Q: What does B3LYP-D4/C-PCM give for the In(OH)2(H2O)-PH2 cluster (model of InP) at the intermediate of its aqueous In-P bond cleavage by water (no further explicit waters, etchant at 1 mol/L, hydrolysis; at this point: with the bond whole and no new group other than water on the metal)?
A: The length of the In–P bond to the leaving group is 2.762 Å.

Q: What does B3LYP-D4/C-PCM give for the second TS in the H3O⁺-mediated acidic hydrolysis of the In-P linkage of In(OH)2(H2O)-PH2, an InP cluster, in water (1 further explicit water, etchant at 1 mol/L, hydrolysis; at this point: In-P breaks)?
A: The length of the In–P bond to the leaving group is 3.656 Å and the imaginary frequency (absolute value) is 78 1/cm.